Computed values

compound  case  method  remark  work function with the adsorbate [eV]
0.25 ML O(hcp)/Ru(0001)-(2×2)  intact adsorbed SiMe4, coverage = 0.99/nm2  r2SCAN on r2SCAN+rVV10 geometries  -  4.58
p(2×2)-O/Ir(111) (0.25 ML, fcc hollow)  intact adsorbed TaCl5, coverage = 0.98/nm2  r2SCAN on r2SCAN+rVV10 geometries  at best metastable, as a reacted form is lower; a bond of the surface opens  6.41